Calculated properties

1. Ti6Bi2P, film with its surfaces parallel to the (10-10) planes, about 12 Å thick (on the ordered crystal's own axes): DFT (PBEsol) work function Φ 4.01 eV
2. Ti2TaNi2Al5 [P4/mbm], (100) surface, 12.9 Å film: HSE12s work function Φ 4.04 eV
3. CaRhSb2 [P4/nmm], (100) surface, 6.5 Å film: r2SCAN meta-GGA work function Φ 4.18 eV
4. BaGa2Si2(100) surface [Cmcm], 8.5 Å film: rev-vdW-DF2 work function Φ 3.54 eV
5. V3Mo [Fm-3m], (110) surface, 8.5 Å film: HSE06 hybrid DFT work function Φ 4.80 eV
6. Mg2Au3Ag3(010) surface [Immm], 9.6 Å film: DFT (PBEsol) work function Φ 4.45 eV
7. Mg4YCu2 [R-3m], (10-11) surface, 12.2 Å film: OFR2 work function Φ 3.66 eV
8. AgSbTe2 [Fd-3m], (110) surface, 9.0 Å film: DFT-LDA (remark: doubtful: the k-mesh, or the interpolation on it, may be too coarse) work function Φ 4.68 eV